DFT results

tetragonal silver indium disulfide, (110) surface plane, slab thickness = 8.4 Å; DFT-PBE; mean nearest-neighbour distance: 2.462 Å; film thickness measured between the outermost atomic centers: 7.149 Å; smallest interatomic separation: 2.387 Å
VRuSi (F-43m), (110) surface plane, slab thickness = 6.0 Å; DFT-PBEsol; mean nearest-neighbour distance: 2.385 Å; film thickness measured between the outermost atomic centers: 3.993 Å; smallest interatomic separation: 2.348 Å
Pb2SeTe (R-3m), (11-20) surface plane, slab thickness = 6.7 Å; DFT-PBEsol; mean nearest-neighbour distance: 3.014 Å; film thickness measured between the outermost atomic centers: 4.507 Å; smallest interatomic separation: 2.954 Å
In2AlSb3 (P3m1), (11-20) surface plane, slab thickness = 4.5 Å; DFT-PBEsol; mean nearest-neighbour distance: 2.710 Å; film thickness measured between the outermost atomic centers: 3.034 Å; smallest interatomic separation: 2.627 Å
PbSnO2 (Pmm2), ultrathin sheet, 2L; rVV10; mean nearest-neighbour distance: 2.267 Å; z_max − z_min of the atomic positions: 7.566 Å; mean interlayer d-spacing: 5.079 Å
SrSnP, (100) film, about 9 Å thick (on the ordered crystal's own axes), with Sb for the outermost Sn; DFT-PBEsol; mean nearest-neighbour distance: 2.637 Å; z_max − z_min of the atomic positions: 6.499 Å; nearest-neighbor distance between a substituted site and the rest of the film: 2.423 Å
MnP-type PdSi (Pnma), (010) surface, 13.8 Å film; DFT-PBEsol; mean nearest-neighbour distance: 2.401 Å; film thickness measured between the outermost atomic centers: 11.86 Å; smallest interatomic separation: 2.347 Å
Cu (Fm-3m), (110) surface, 8.9 Å film; DFT-PBEsol; mean nearest-neighbour distance: 2.468 Å; film thickness measured between the outermost atomic centers: 7.412 Å; smallest interatomic separation: 2.452 Å
α-GeTe (R3m), (11-20) surface, 8.3 Å film; DFT-PBEsol; mean nearest-neighbour distance: 2.771 Å; film thickness measured between the outermost atomic centers: 6.463 Å; smallest interatomic separation: 2.769 Å
VOCl (vanadium oxymonochloride) (Pmmn), ultrathin sheet, 2L; PBE+D3(BJ); mean nearest-neighbour distance: 2.080 Å; z_max − z_min of the atomic positions: 13.00 Å; mean interlayer d-spacing: 7.825 Å
InAs (indium monoarsenide) (Pa-3), (001) surface plane, slab thickness = 11.1 Å; DFT-r2SCAN; mean nearest-neighbour distance: 2.600 Å; film thickness measured between the outermost atomic centers: 9.711 Å; smallest interatomic separation: 2.567 Å
BiSb3Se2Te4 (Cm), (010) surface plane, slab thickness = 8.4 Å; DFT-PBE; mean nearest-neighbour distance: 2.743 Å; film thickness measured between the outermost atomic centers: 8.852 Å; smallest interatomic separation: 2.564 Å
HfSTe (P3m1), ultrathin sheet, 2L; PBE+D3(BJ); mean nearest-neighbour distance: 2.649 Å; z_max − z_min of the atomic positions: 9.496 Å; mean interlayer d-spacing: 6.268 Å
BiSbSeTe2 (R3m), ultrathin sheet, 2L; PBE+D3(BJ); mean nearest-neighbour distance: 2.980 Å; z_max − z_min of the atomic positions: 17.19 Å; mean interlayer d-spacing: 9.851 Å
HfVS4 (P2/m), ultrathin sheet, thickness 1 layer; PBE+D3(BJ); mean nearest-neighbour distance: 2.424 Å; z_max − z_min of the atomic positions: 2.985 Å; cell parameter a: 3.424 Å; b: 5.945 Å
TiSi2-type titanium digermanide, (010) surface plane, slab thickness = 6.4 Å; DFT-r2SCAN; mean nearest-neighbour distance: 2.601 Å; film thickness measured between the outermost atomic centers: 5.459 Å; smallest interatomic separation: 2.538 Å
Cd2MgSeTe2 (P3m1), (11-20) surface, 6.8 Å film; DFT-PBE; mean nearest-neighbour distance: 2.690 Å; film thickness measured between the outermost atomic centers: 5.103 Å; smallest interatomic separation: 2.523 Å
TiRe, (010)-oriented film, around 9 Å thick, {110} surface in the parent cubic setting, substitutional Al on the outermost Ti sites; DFT-PBE; mean nearest-neighbour distance: 2.622 Å; z_max − z_min of the atomic positions: 7.292 Å; nearest-neighbor distance between a substituted site and the rest of the film: 2.699 Å
LaMnFeGe2 (I-4m2), (100) surface plane, slab thickness = 6.2 Å; DFT-PBE; mean nearest-neighbour distance: 2.516 Å; film thickness measured between the outermost atomic centers: 4.220 Å; smallest interatomic separation: 2.314 Å
SnSi3CGe3 (Cm), (010) surface plane, slab thickness = 3.8 Å; DFT-PBEsol; mean nearest-neighbour distance: 2.128 Å; film thickness measured between the outermost atomic centers: 3.544 Å; smallest interatomic separation: 1.803 Å
Co2AgCu (P4mm), (110) surface, 7.6 Å film; DFT-PBE; mean nearest-neighbour distance: 2.449 Å; film thickness measured between the outermost atomic centers: 6.199 Å; smallest interatomic separation: 2.281 Å
graphite (C) (P63/mmc), sheet, 5 layers; rev-vdW-DF2; mean nearest-neighbour distance: 1.423 Å; z_max − z_min of the atomic positions: 13.34 Å; mean interlayer d-spacing: 3.336 Å
SnGeN2 (Ima2), (010) surface plane, slab thickness = 11.7 Å; DFT-PBE; mean nearest-neighbour distance: 1.947 Å; film thickness measured between the outermost atomic centers: 9.848 Å; smallest interatomic separation: 1.763 Å
2H-molybdenum(IV) telluride, ultrathin sheet, 4L; rev-vdW-DF2; mean nearest-neighbour distance: 2.732 Å; z_max − z_min of the atomic positions: 24.86 Å; mean interlayer d-spacing: 7.078 Å